DFT results

[r2SCAN ΔSCF] bixbyite indium oxide in Ia-3, H-vacancy pair (H_i–V_O), charge +1, atom: In with 5 O at 2.10 to 2.18 Å, 2.4 Å from the defect (remark: such values missed their lab check, which had only other elements; the H fills the vacancy): In 3d XPS chemical shift vs. the equivalent site in the defect-free crystal = 0.62 eV, In 3d core-level shift with respect to the site-averaged pristine bulk value = 0.63 eV, initial-state contribution to the In 3d core-level shift relative to the same site in the perfect crystal = 0.70 eV, final-state term of the In 3d CLS (referenced to the equivalent site in the defect-free bulk) = -0.08 eV
[B2GP-PLYP-D3(BJ)//ωB97X-D3(BJ)] gas-phase dissociative ionization e⁻ + Se(OH)(OMe) → Se(OH) + OCH3⁺ (rearranged) + 2 e⁻ (remark: not checked against measurements): thermochemical threshold at 0 K = 9.58 eV
[harmonic transition-state theory on optB88-vdW//rev-vdW-DF2] reaction AlH3(N(CH3)3)* → AlH3* + N(CH3)3* on Al/Ni-terminated NiAl(110) precovered with 3.7 (Cp) per nm², lateral cell area: 1.64 nm² (remark: the same calculation in rev-vdW-DF2 missed its lab check on clean surfaces' barriers; only an estimate, as no saddle converged; may be too fast, as any rise to the separated fragments isn't counted): 200 °C forward rate constant, log10(k/s⁻¹) = 7.4, 300 °C forward rate constant, log10(k/s⁻¹) = 8.5, 400 °C forward rate constant, log10(k/s⁻¹) = 9.2, decadic logarithm of the reactive sticking coefficient at 300 °C in the absence of blocking by the layer = -1.0
[r2SCAN+rVV10] F-covered monoclinic ZrO2(-111), 18.0 F atoms/nm², top Zr atom (originally bonded to already come out onto the surface, 6.4 Å from its site, and has 6 F) carrying 2 Me2amd (the surface has 2 F fewer; Me2amd = N,N'-dimethylacetamidinate), 1.33 nm² cell of a rebuilt version of the surface (remark: includes a rearrangement of the surface; the surface has many rebuilt forms, and lower ones may exist; the surface is metastable, as it has a lower form): Bader charge of the Zr atom = 2.63 e, net Bader charge of all ligands = -0.89 e, outward displacement of the Zr atom = -0.30 Å, minimum Zr-surface bond length = 2.17 Å, remaining surface coordination of the Zr atom, ligands excluded = 3
[r2SCAN ΔSCF on r2SCAN+rVV10 geometries] TiN(100) (clean surface), O atom (in C3H5O2; bonded to C, and to Ti of the surface; one of 2 alike) of reacted EtCOOH (split into C3H5O2 (on Ti) and H (on Ti)), coverage 0.86 × 10¹⁴ cm⁻² (remark: its lab check passed, but had no case like this; other products may be lower): O 1s binding energy (referenced to the Fermi level, calibrated to one measured line) = 532.04 eV
[optB88-vdW//r2SCAN+rVV10] non-crystalline InGaZnO4 with 6.9 surface OH groups per square nanometer, reaction HfCl4 → HfCl3* + Cl* at a full inhibitor layer of (dimethylamino)trimethylsilane (bound by SiMe3(NMe2) + H* → SiC3H9* + C2H7N; 3.4 per nm²), less one molecule per cell,, slab cell with a surface area of 1.16 nm² (remark: not checked against measurements; from a constrained structure, not a true saddle; one patch of a glass that a learned potential made; the slab has a lower form; the top may be a constrained point on the way into the layer): energy of the transition state with respect to the separated reactants = -0.47 eV, transition-state destabilization by the inhibitor (positive if raised), inhibited minus uninhibited surface at their respective best sites = 1.23 eV
[LAK + Boltzmann transport with a constant mean free path] Ba3Ge5 in Cmcm, r2SCAN structure, axes b < a < c (remark: not checked against measurements): Δρ_⊥/ρ_0 (orbital, averaged over three axes, Bλ = 100 T·nm) = 2.4 %, Δρ_⊥/ρ_0 (orbital, averaged over three axes, Bλ = 1000 T·nm) = 62 %, longitudinal orbital magnetoresistance Δρ/ρ at Bℓ = 100 T nm, averaged over three axes = 1.2 %, longitudinal orbital magnetoresistance Δρ/ρ at Bℓ = 1000 T nm, averaged over three axes = 23 %
[transition-state theory on optB88-vdW//r2SCAN+rVV10] bare Ru(0001) slab, reaction [C2H3O2]* + Hf(MeCp)2Me(OMe) → Me* + [C2H3O2]Hf(MeCp)2(OMe)* (Hf(MeCp)2Me(OMe) = methoxo(methyl)bis(methylcyclopentadienyl)hafnium) at a full inhibitor layer of acetic acid (bound by AcOH → C2H3O2* + ½ H2; 7.6 per nm²), less one molecule per cell,, 1.57 nm² slab cell, gas phase at 10 Pa (remark: not checked against measurements; a higher saddle may lie on the way; an unconfirmed saddle; with estimated vibrations): log10 of the rate constant from the adsorbed state in s⁻¹ at 250 °C = -12.0
[r2SCAN+rVV10] initially bare Mo(110), after adsorbing 28.6 F per nm², reaction 1/2 F2(g) → F(surface), 0.84 nm² cell (remark: this method missed its lab check; a rebuilt layer, which a real surface needn't reach): mean reaction energy between zero coverage and this coverage = -3.67 eV, avg. reaction energy, initial coverage 21.5 nm⁻², final coverage as stated = -3.13 eV
[r2SCAN-D4//ωB97X-D3(BJ)] homogeneous gas reaction SiH(CH3)3 + SiH2 → CH3Si(CH3)2SiH3 (bond insertion): ΔH_rxn at 298 K = -247.3 kJ/mol
[ωB97M(2)//PBE0-D3(BJ)] gas-phase reaction Ge(dmap)2 + H2O → Ge(OH)(dmap) + Hdmap, dmap: 1-dimethylamino-2-propoxo (remark: not checked against measurements; the barrier from the reactants' complex may be much higher): ΔH^‡ at 298 K for one step, referenced to isolated reactants = 61.2 kJ/mol
[CCSD(T)//ωB97X-D3(BJ)] dissociative electron capture by gaseous CH3CHF2 to give CH3CHF + F⁻, parent molecule: 1,1-difluoroethane (remark: not checked against measurements): thermochemical threshold at 0 K = 1.83 eV
[RPBE//rev-vdW-DF2] CO adsorbed on Ru/Si-terminated CsCl-type RuSi(110) (remark: the same calculation in rev-vdW-DF2 missed its lab check): ΔE_ads (negative for stable adsorption) = -1.40 eV, formation energy relative to CH4(g), H2O(g) and H2(g) = 1.32 eV
[r2SCAN] In-Ga-Zn oxide (amorphous, 1:3:6 metal atomic ratio), Ga atom (with a share of the trapped electrons; neighbours O at 1.84, 1.93 and 1.95 Å; nearest metal Zn at 2.34 Å; 1.53 Å from the defect) at an O vacancy (charge 0; the missing O was bonded to 1 Ga and 2 Zn; nearest metals Ga at 1.5 Å, Zn at 1.6 Å, Zn at 2.6 Å, Ga at 2.9 Å and Zn at 3.7 Å) (remark: a learned potential made the glass; includes a lasting rearrangement of the glass): sphere-projected s population difference for the same atom (defective minus defect-free) = 0.13
[PBE0-D3(BJ) on r2SCAN+rVV10 geometries] GeS2 (amorphous), reaction Ge-S + H2O → Ge-OH + H-S of one molecule with one Ge-S bond, one site chosen for a low-lying TS, d(Ge–S) = 2.15 Å, ∠Ge–S–Ge = 105°, 3 S on the attacked Ge, 2 Ge on the leaving S (remark: a learned potential made the glass; the attacked bond doesn't fully break): theoretical Γ-point band gap of the cell at the transition state = 3.16 eV, theoretical Γ-point band gap of the product supercell = 3.00 eV
[r2SCAN] GaN (gallium nitride), Ti interstitial, most stable configuration on the diffusion path (remark: not checked against measurements): V_rel (q = +2, E_F = VBM) = 15.2 Å3, Ω_rel for q = +2 with E_F at the conduction-band minimum = 26.6 Å3
[r2SCAN-D4//ωB97X-D3(BJ)] gas-phase dissociative ionization e⁻ + n-C3F7OCH3 → C2F5 + CH3OCF2⁺ + 2 e⁻, parent molecule: heptafluoropropyl methyl ether: thermochemical threshold at 0 K = 10.86 eV
[r2SCAN+rVV10] WOCl4 adsorbed on amorphous Al2O3 with 7.2 OH per nm², coverage 0.90 per nm², intact (remark: one small patch, and a learned potential made the glass; the surface is metastable, as it has a lower form; a bond of the surface opens): shortest W(adsorbate)-O(surface) bond length = 2.22 Å, shortest donor-H-to-acceptor distance in O-H···Cl hydrogen bonds from the surface = 2.42 Å, largest Δr(W–Cl) upon adsorption = 0.061 Å, largest Δr(W–O) upon adsorption = 0.012 Å
[r2SCAN] V_OH defect (one H inside an O vacancy) in a-In-Ga-Sn-O with In:Ga:Sn = 4:1:1, charge: -1, H–In bond: 1.77 Å, nearest O to H: 2.54 Å (remark: a learned potential made the glass; this method's wavenumbers just missed their lab check): harmonic ν_max of H = 1575 cm-1, Bader charge on H = -0.44 e
[ωB97M-V//ωB97X-D3(BJ)] gas-phase fragmentation of the GeHCl2⁻ anion to GeHCl⁻ and atomic chlorine (remark: not checked against measurements): dissociation energy (T = 0 K) = 4.33 eV
[RPBE//rev-vdW-DF2] reaction ScCp3* + H* → ScCp2* + CpH* on Al/Sc-terminated Al3Sc(111) (remark: this method puts whole depositions too far uphill): energy change of the surface reaction, each species adsorbed on its own = 0.59 eV
[ωB97X-D3(BJ)] gaseous Sn(SiH2Cl)Cl3: net dipole moment = 3.46 D
[HSE06-D3(BJ)//r2SCAN+rVV10] hydroxylated monoclinic HfO2(-111) surface with terminal and bridging OH densities of 2.3 and 2.3 nm⁻², respectively, reaction O-H* + HfCl4 → O-HfCl3* + HCl (first ligand exchange), lateral cell area of 1.31 nm² (remark: not checked against measurements): E_rxn (separated products vs. separated reactants) = -2.05 eV, reaction energy ΔE, separated reactants → adsorbed products (before desorption) = -2.42 eV, energy cost of desorbing the gaseous product from the surface = 0.36 eV
[transition-state theory on ωB97M-V//r2SCAN+rVV10] amorphous Ta2O5 with 4.7 OH per nm², reaction Hf(OtBu)4 → Hf(OtBu)3* + OtBu* (Hf(OtBu)4 = tetrakis(tert-butoxo)hafnium), 1.27 nm² cell, gas at 10 Pa (remark: r2SCAN+rVV10 missed its lab check on sticking probabilities; crowded by its periodic images; one patch of a glass that a learned potential made; the product can fall back, so it assumes a further step that takes 1 s; the slab has a lower form; with estimated vibrations): log10 of the net rate per site in s⁻¹ at 150 °C, ignoring competing reactions = -4.8, log10 of the net rate per site in s⁻¹ at 250 °C, ignoring competing reactions = -4.3, log10 of the net rate per site in s⁻¹ at 350 °C, ignoring competing reactions = -4.0, log10 of the net rate per site in s⁻¹ at 450 °C, ignoring competing reactions = -4.7
[HSE06] Al_S point defect in suspended monolayer 2H-WS2 (remark: such values missed their lab check): charge-state transition level (1+/0) referenced to the VBM = 0.51 eV, charge-state transition level (1+/0) under the CBM = 1.85 eV, (+1/0) charge transition level relative to the vacuum level = -5.60 eV, charge-state transition level (0/1-) referenced to the VBM = 1.63 eV, charge-state transition level (0/1-) under the CBM = 0.73 eV, (0/-1) charge transition level relative to the vacuum level = -4.48 eV
[LAK + Landauer transport] Σ13 (320)[001] symmetric tilt grain boundary in CsCl-type RhAl (remark: the same calculation in r2SCAN missed its lab check on pure metals' clean boundaries): RA product = 4.31 fΩ m², mean reflection coefficient for electrons = 63.9 %, ballistic Landauer conductance per unit area = 0.1483 ×10¹⁵ S/m²
[rev-vdW-DF2//r2SCAN+rVV10] a-AlOF, reaction Al* + 3 F* + 3 Ga(NMe2)3(g) → Al vacancy + Al(NMe2)3(g) + 3 GaF(NMe2)2(g) at a top Al atom (originally bonded to 4 F and 2 O), 1.39 nm² cell of a rebuilt version of the surface (remark: r2SCAN+rVV10 missed its lab check on which materials etch; one site of one small amorphous model): overall reaction energy, normalised to the number of atoms removed = 5.61 eV
[scalar-relativistic MP2] an isolated pair of neutral Mg and Ti atoms, lowest electronic state found, head-on collision, by centre-of-mass energy (remark: not checked against measurements): r_min at 1000 eV = 0.4193 Å, r_min at 3000 eV = 0.2637 Å
[LAK on r2SCAN geometries] In-Ga-Zn oxide (amorphous, 2:1:1 metal atomic ratio), In atom (bonded to 6 O; 2.81 Å from the defect) at interstitial H (charge +1; as a hydroxyl; nearest metals In at 2.5 Å, Ga at 2.7 Å, In at 2.7 Å, In at 2.8 Å and In at 3.1 Å) (remark: such values missed their lab check, which had only other elements; a learned potential made the glass): ¹¹⁵In quadrupolar coupling constant C_Q = -213 MHz
[TASK] a Si dangling bond (backed by three C) near the interface of SiO2 on the polar faces of 4H-SiC, 0.8 Å into the 4H-SiC from interface 1, the Si face, (0001), of 4H-SiC against SiO2 (remark: one site in one model; the same calculation in HSE06 failed its lab check): E(+1/0) − E_V in terms of the 4H-SiC valence band edge = 1.47 eV
[optB88-vdW//rev-vdW-DF2] Mo(CH3NCH2)* → Mo* + CH3NCH2* step on silicon-terminated Mo3Si(110) (remark: this method puts whole depositions too far uphill): energy change of the surface reaction, each species adsorbed on its own = 0.45 eV
[r2SCAN+rVV10] Cl-terminated Si(100)-(2×1), one Cl per dimer atom, etch step Cl(g) → Cl (on its neighbour Si), with the surface's Ge-Si (the named bond) parted (the first reaction of Cl• near the Ge-Si dimer bond of (*Si)2(*SiCl)GeCl; Ge in place of the reacting Si atom), A = 1.18 nm² per surface cell (remark: this method missed its lab check on barriers; another bond may react more easily; its electronic state is in doubt; semilocal DFT tends to lower or remove radicals' barriers; the etchant has already bound at the start; the path was followed in a higher electronic state; the saddle may be that of another motion; without the halogen atom's spin-orbit coupling): E_TS − E_separated reactants = -1.04 eV